InGaZnO4 quenched into the amorphous state at 3 K ps⁻¹, In atom (bonded to 6 O; 3.11 Å from the defect) at an O vacancy holding two H (charge 0; as two H on metals; the missing O was bonded to 2 In and 1 Ga; nearest metals Ga at 1.9 Å, In at 2.0 Å, In at 2.5 Å, Zn at 3.1 Å and Ga at 3.4 Å)
functional: DFT-r2SCAN
remark: such values missed their lab check, which had only other elements; a learned potential made the glass
C_Q (e²qQ/h) of ¹¹⁵In: 212 MHz
quadrupole asymmetry parameter η: 0.63